Sr2SeI2 [C2/m] / rMS-RPBEl / computed bandgap 3.4 eV